Q: What does rev-vdW-DF2 on r2SCAN+rVV10 geometries give for one triplet O2 molecule in vitreous CaMgSi2O6 (at one cell's bottleneck, in a ring of 2 Ca, 4 Si and 6 O atoms, centred 1.47 Å from the nearest atom of the undisturbed glass, closest contact O to O 2.34 Å) (remark: not checked against measurements; a learned potential made the glass; bonds of the glass change; the search can miss sites where the gas takes an electron or reacts)?
A: The barrier to permeation (highest point of the easiest path through the glass, relative to the free gas) is 1.67 eV and the barrier to diffusion (highest point of the easiest path through the glass, relative to the lowest site) is 1.25 eV.

Task: estimate the DFT-PBEsol result for one Ir adatom on the Au(111) surface biaxially compressed by 1.5% (remark: not checked against measurements; functionals disagree on its spin).
Answer: hopping diffusion barrier in the easiest direction 0.138 eV and barrier for exchange with a surface atom 0.808 eV

Q: What does r2SCAN with half a core hole give for an O atom (neighbours In at 2.03 Å (which has 5 O), In at 2.06 Å (6 O), In at 2.12 Å (6 O)) in amorphous-phase In2O3 (defect-free, melt-quenched sample 6, broadened by 1 eV, energy scale aligned to the experimental peak of ZnO) (remark: not checked against measurements; a learned potential made the glass)?
A: The peak cross-section of the O K-edge absorption (1st of 4 peaks) is 0.86 Mb, the peak cross-section of the O K-edge absorption (2nd of 4 peaks) is 0.74 Mb, the peak cross-section of the O K-edge absorption (3rd of 4 peaks) is 0.73 Mb and the peak cross-section of the O K-edge absorption (4th of 4 peaks) is 0.77 Mb.

Task: estimate the HISS result for C(Al) in wurtzite AlN (No. 186) (μ_tot(q = +1) = 0 μB, μ_tot(q = 0) = 1 μB) (remark: one vibration describes it poorly; such values missed their lab check).
Answer: Huang Rhys factor (charge +1, from the geometry of charge 0) 17, effective phonon energy (charge +1, along the +1/0 configuration coordinate) 80 meV, effective phonon energy (charge 0, along the +1/0 configuration coordinate) 42 meV and emission width at 0 K (hole capture at charge 0) 0.45 eV

Task: estimate the PBEsol ΔSCF on r2SCAN+rVV10 geometries result for a C atom (in C6H14NSi; bonded to H, N and 2 C; one of 2 alike) of reacted SiH3(NiPr2) (split into C6H14NSi (on Ir) and 3 × H (on Ir)) on bare Ir(111) (coverage 0.98 per nm²) (remark: not checked against measurements; other products may be lower; the hole is probably overscreened in this small cell; a charge-transfer final state, so the main line may lie higher).
Answer: core-level C 1s binding-energy shift (relative to C bonded to H, N and 2 C in gaseous SiH3(NiPr2), after adding the adsorbate-free surface's work function) 0.16 eV

Q: What does transition-state theory on r2SCAN+rVV10 give for a single Mn adatom on Al(110) (remark: this method missed its lab check on barriers; the adatom is metastable, as it's lower once it enters or rearranges the surface; the prefactor is assumed, and may be tenfold off)?
A: The rate per path of exchange with a surface atom (25 °C) is 200000 s⁻¹, the rate per path of exchange with a surface atom (100 °C) is 5.9e+06 s⁻¹, the rate per path of exchange with a surface atom (250 °C) is 2.8e+08 s⁻¹ and the rate per path of exchange with a surface atom (400 °C) is 2.4e+09 s⁻¹.

Q: What does transition-state theory on rev-vdW-DF2 give for one gallium atom adsorbed on the bare (001) face of β-phase Mo2N (remark: the same calculation in r2SCAN+rVV10 missed its lab check on barriers)?
A: The rate per path of hopping in the easiest direction (25 °C) is 0.79 s⁻¹, the rate per path of hopping in the easiest direction (100 °C) is 300 s⁻¹, the rate per path of hopping in the easiest direction (250 °C) is 260000 s⁻¹ and the rate per path of hopping in the easiest direction (400 °C) is 1.1e+07 s⁻¹.

Q: What does r2SCAN+rVV10 give for one Ne atom in vitreous InGaZnO4 (static structure, most stable location in one simulation box, center-to-nearest-atom distance in undisturbed glass: 2.15 Å, shortest contact: Ne···O 2.40 Å) (remark: a learned potential made the glass)?
A: The harmonic wavenumber of the guest with the glass held still (highest mode) is 300 cm-1, the harmonic wavenumber of the guest with the glass held still (2nd highest mode) is 200 cm-1 and the harmonic wavenumber of the guest with the glass held still (3rd highest mode) is 90 cm-1.

Q: What does rev-vdW-DF2 give for the band of the wag of NH2 bonded to two Rh (2 modes per cell) at the reacting site after the step N2H4 → NH2* + NH2* (N2H4 dissociates at its N-N bond) on pristine Rh(111) slab (1.0 nm² supercell) (remark: not checked against measurements; the product may have lower forms)?
A: The infrared intensity (per cell, field normal to the surface) is 0.0 km/mol.

Task: estimate the RPBE//rev-vdW-DF2 result for Al(CH3)2Cl adsorbed on Al/Cu-terminated η2-CuAl(001) (axes b < c < a) (remark: the same calculation in rev-vdW-DF2 missed its lab check).
Answer: adsorption energy (negative if bound) -0.77 eV and formation energy (against Al(s), CH4(g), HCl(g) and H2(g)) -0.52 eV

Q: What does CCSD(T)//ωB97X-D3(BJ) give for gaseous SnCl4(PH3) (name: tetrachloro(phosphine)tin) (remark: not checked against measurements)?
A: The vertical ionization energy is 10.64 eV, the vertical electron affinity is 1.20 eV, the adiabatic electron affinity (the anion is in loosely held pieces) is 2.43 eV and the anion vertical detachment energy (the anion is in loosely held pieces) is 3.64 eV.

Task: estimate the PBE0-D3(BJ) on r2SCAN+rVV10 geometries result for the reaction Si-O + CH3OH → Si-OCH3 + H-O of one molecule with one Si-O bond in carbon-doped oxide (SiCOH) with one CH3 for every three Si (amorphous Si30C10O55H30 model) (single reaction site picked for a low TS: breaking bond 1.63 Å, first shell of attacked Si 4 O, first shell of leaving O 2 Si, angle at leaving atom 126°) (remark: the glass is a bond-switching model).
Answer: calculated gap of the cell at Γ (before the molecule comes) 8.08 eV, calculated gap of the cell at Γ (with the molecule beside it, before it reacts) 7.01 eV, calculated gap of the cell at Γ (at the transition state) 8.10 eV and calculated gap of the cell at Γ (in the product) 8.10 eV

Task: estimate the DFT-PBEsol result for perovskite BaTiO3 with 4 K at Ba sites and 4 Nb at Ti sites among 8 formula units (one quasirandom cell, stress-free, Cc space group, pseudocubic axes ordered a ≤ b ≤ c, monodomain, 0 K, strain fixed) (remark: the same calculation in r2SCAN+rVV10 missed its lab check; the cell is polar, so this may be a frozen ferroelectric's response).
Answer: permittivity between fields of ±1 MV/cm (along c) 111, polarization induced by 1 MV/cm (along c, in the stiffer sense) 7.35 μC/cm², energy density stored at 1 MV/cm (along c, in the stiffer sense) 3.02 J/cm³, polarization induced by 1 MV/cm (along c, in the softer sense) 12.13 μC/cm² and energy density stored at 1 MV/cm (along c, in the softer sense) 5.14 J/cm³

Q: What does PBEsol ΔSCF on HSE06 geometries give for an O atom (bonded to 2 Si at 1.60 to 1.64 Å with an angle of 142°; 2.7 Å from the defect's centre; 1.7 Å into the Si from the interface) at interstitial O (charge 0; 0.1 Å into the Si from the interface) in a stack of SiO2/Si(001) stack compressed biaxially by 1.5% (remark: atoms' shifts narrowly missed their lab check; one small model of the interface)?
A: The core-level O 1s binding-energy shift (relative to the same atom without the defect) is 0.28 eV, the initial-state part of the O 1s shift (relative to the same atom without the defect) is 0.13 eV and the final-state (screening) part of the O 1s shift (relative to the same atom without the defect) is 0.15 eV.

Q: What does ωB97M-V/SMD//B3LYP-D4 give for the aqueous cleavage of the Si-O bond of SiF3-OSiH3 (a cluster model of SiO2) by F⁻ (no further explicit waters, etchant at 1 mol/L, associative path) (remark: this method missed its lab check; rough, as its top isn't a saddle; with so few waters the barrier may be far off)?
A: The Gibbs energy barrier at 25 °C (largest rise from the reactants or any minimum reached first) is 147.7 kJ/mol, the log10 of the Eyring rate per bond in s⁻¹ (25 °C, 1 mol/L of etchant) is -13.1 and the log10 of the second-order Eyring rate constant per bond in L mol⁻¹ s⁻¹ (25 °C, dilute limit) is 7.0.

Q: What does transition-state theory with Eckart tunneling on PW6B95-D3(BJ)//ωB97X-D3(BJ) give for the exchange reaction SnCl4(g) + SiF4(g) → SnCl3F(g) + SiClF3(g) (remark: not checked against measurements)?
A: The log10 of the rate constant in cm³ molecule⁻¹ s⁻¹ (100 °C, high-pressure limit) is -31.2, the log10 of the rate constant in cm³ molecule⁻¹ s⁻¹ (200 °C, high-pressure limit) is -27.6, the log10 of the rate constant in cm³ molecule⁻¹ s⁻¹ (300 °C, high-pressure limit) is -25.2 and the log10 of the rate constant in cm³ molecule⁻¹ s⁻¹ (400 °C, high-pressure limit) is -23.5.

Q: What does HSE06 on r2SCAN geometries give for an In atom (bonded to 6 O; 3.12 Å from the defect) at interstitial H (charge +1; as a hydroxyl; nearest metals Ga at 2.4 Å, In at 2.6 Å, In at 2.7 Å, In at 2.8 Å and In at 3.1 Å) in amorphous indium gallium oxide with an atomic In:Ga ratio of 3:1 (remark: such values missed their lab check, which had only other elements; a learned potential made the glass)?
A: The quadrupole coupling C_Q of ¹¹⁵In is -218 MHz.

Task: estimate the RPBE on r2SCAN geometries result for a vanadium-on-ruthenium substitution in cubic RuAl (No. 221) (chemical potentials bounded by the elemental phases or spontaneous vacancy formation, competing compounds not considered) (remark: not checked against measurements).
Answer: solution energy (Ru-rich, V from bulk V) 0.68 eV and solution energy (Al-rich, V from bulk V) -0.59 eV

Q: What does HISS give for the N(C)–H(i) pair in cubic C (No. 227) (μ_tot(q = +1) = 1 μB, μ_tot(q = 0) = 0 μB) (remark: this method missed its lab check)?
A: The transition level above valence band (+1/0) is 1.10 eV and the transition level below conduction band (+1/0) is 4.92 eV.

Q: What does r2SCAN+rVV10 give for CF2 adsorbed on fluorinated hexagonal La2O3(0001), with 15.0 F per nm² (coverage 0.83 per nm², intact) (remark: not checked against measurements; one of several forms of this termination; the surface is metastable, as it has a lower form)?
A: The adsorption energy (negative if bound) is -0.60 eV.

Task: estimate the DFT (r2SCAN) result for an O atom (bonded to 3 Ga; 3.86 Å from the defect) at an O vacancy holding one H (charge +1; as H on metal; the missing O was bonded to 3 Ga; nearest metals Ga at 1.9 Å, Ga at 2.0 Å, Ga at 2.4 Å, Ga at 2.8 Å and Ga at 3.6 Å) in amorphous Ga2O3 (remark: such values missed their lab check; a learned potential made the glass).
Answer: quadrupole coupling C_Q of ¹⁷O 6.00 MHz and field-gradient asymmetry η 0.82

Q: What does r2SCAN with semicore states give for an O atom (bonded to 4 Zn at 1.95 to 2.05 Å) in a-InGaZnO (In:Ga:Zn = 2:1:3) (pristine, quenched model 7) (remark: such values missed their lab check; a learned potential made the glass)?
A: The quadrupole coupling C_Q of ¹⁷O is 2.04 MHz.

Q: What does ωB97X-D3(BJ) give for the saddle point for the gas-phase TiHBr3 + SiH4 → TiH2Br2 + SiH3Br ligand-exchange reaction (S = 0 pathway)?
A: The magnitude of the imaginary frequency is 229 cm-1, the Ti-Si distance (additional bond between the two reactants) is 2.94 Å, the Ti-Si Mayer bond order (additional bond between the two reactants) is 0.28 and the total Hirshfeld charge on the first reactant's atoms is -0.03 e.

Task: estimate the hybrid DFT (HSE06) result for the Mg(Zr)–Si(Zr) pair in m-ZrO2 (charge -1, spin 1/2, about C1 symmetry, nucleus: Si with 4 O at 1.60 to 1.68 Å, part of the defect, 3.28 Å from the atom with the most spin) (remark: this charge is never the stable one).
Answer: net spin on the atom (in its Voronoi cell) -0.001 electrons

Task: estimate the transition-state theory on RPBE//r2SCAN+rVV10 result for the etch step (*O)2SiF2 + CF4(g) → (*O)SiF3 + *OCF3 (CF4 breaking the Si-O back bond; once the site has reacted with 1 HF) on amorphous SiO2 with 4.1 F per nm² (at the Si that starts bonded to F at 1.56, F at 1.57, O at 1.60 and O at 1.60 Å, whose 1.60 Å bond breaks, 1.45 nm² cell) (remark: r2SCAN+rVV10 missed its lab check on barriers; one patch of a glass that a learned potential made; one site of one small amorphous model; the surface is metastable, as it has a lower form).
Answer: log10 of the rate of crossing the barrier in s⁻¹ (from the gas at 1 Torr, per free site, 25 °C) -62.2, log10 of the rate of crossing the barrier in s⁻¹ (from the gas at 1 Torr, per free site, 250 °C) -34.7 and log10 of the rate of crossing the barrier in s⁻¹ (from the gas at 1 Torr, per free site, 600 °C) -19.9

Task: estimate the LAK on r2SCAN geometries result for an O atom (bonded to 2 Ga and 2 Zn at 1.85 to 2.17 Å) in a-InGaZnO (In:Ga:Zn = 1:2:1) (pristine, quenched model 8) (remark: such values missed their lab check; a learned potential made the glass).
Answer: quadrupole coupling C_Q of ¹⁷O -1.85 MHz

Q: What does r2SCAN+rVV10 give for the reaction Br(g) → Br(surface) on Br-adsorbed Ag(111) (θ = 4.6 Br/nm², initially adsorbate-free surface) (surface unit cell of 0.86 nm²) (remark: this method missed its lab check)?
A: The mean reaction energy (from zero up to this coverage) is -3.14 eV.

Task: estimate the G₀W₀@r2SCAN + r2SCAN relaxation energies result for Pd(Sn) in ordered inverse spinel Zn2SnO4 (No. 91) (remark: less sure for a partly filled d or f shell; the host's gap may be too narrow; not converged with the cell's size; not checked against measurements).
Answer: transition level above valence band (+1/0) 0.44 eV and transition level above valence band (0/-1) 3.43 eV

Q: What does r2SCAN molecular dynamics give for one impact of a neutral 15 eV Ar atom on (2×1)-reconstructed Si0.5Ge0.5(100) surface with every dimer atom capped by a single Cl (vertical incidence, aimed 0.1 Å from the highest Si, line passing 0.64 Å from an Cl at z = +1.9 Å and 0.10 Å from an Si at z = 0 (z up from the top), slab 0 K, depth below the host's top atom, negative above) (remark: one trajectory, not a mean)?
A: The kinetic energy of the projectile (at 1.3 fs) is 15.01 eV, the kinetic energy of the projectile (at 8.9 fs) is 14.94 eV, the kinetic energy of the projectile (at 16.6 fs) is 14.06 eV, the kinetic energy of the projectile (at 25 fs) is 8.95 eV, the kinetic energy of the projectile (at 29.2 fs) is 5.13 eV and the kinetic energy of the projectile (at 40.7 fs) is 2.16 eV.

Task: estimate the rev-vdW-DF2 result for an ordered monolayer of the carboxylic acid C12H25NO2 (R-COOH → RCOO* + ½ H2, R = 11-aminoundecyl) on bare Ru(0001) (4.54 molecules per nm², 2 per cell) (remark: this kind of calculation missed its lab check; such tilts were far too large).
Answer: mean tilt of the tails from the surface normal 40 degrees

Q: What does r2SCAN+rVV10 give for one calcium atom on an unsupported 1T-phase HfSe2 monolayer with one selenium vacancy on the upper side (deposited from above, final relaxed position) (remark: the spin state depends on the k-mesh)?
A: The Hirshfeld moment of Ca is 0.02 μB and the net spin moment is 2 μB.

Q: What does LAK on r2SCAN geometries give for an O atom (bonded to 3 In, 1 Ga and 1 Zn at 1.90 to 2.60 Å) in a-InGaZnO (In:Ga:Zn = 2:1:1) (pristine, quenched model 8) (remark: such values missed their lab check; a learned potential made the glass; the sign means little, as η is near 1)?
A: The quadrupole coupling C_Q of ¹⁷O is 1.50 MHz.